Computed values

formula & case & theory & result \\
\hline
gaseous AlCl2(NHtBu)⁻ & doublet, anion of: (tert-butylamido)dichloroaluminium & ωB97X-D3(BJ) & minimum Al–Cl distance between central atom and ligand 2.214 Å; maximum centre-to-ligand Al–Cl distance 2.230 Å; Al–N interatomic distance 1.830 Å; ∠Cl–Al–Cl 108 degrees; smallest chlorine–aluminum–nitrogen angle 103 degrees; widest angle at aluminum between Al–Cl and Al–N bonds 111 degrees \\
gaseous AlCl2(OtBu) & name: (tert-butoxo)dichloroaluminium & ωB97X-D3(BJ) & minimum Al–Cl distance between central atom and ligand 2.073 Å; maximum centre-to-ligand Al–Cl distance 2.083 Å; Al–O interatomic distance 1.664 Å; ∠Cl–Al–Cl 118 degrees; smallest chlorine–aluminum–oxygen angle 119 degrees; widest angle at aluminum between Al–Cl and Al–O bonds 123 degrees \\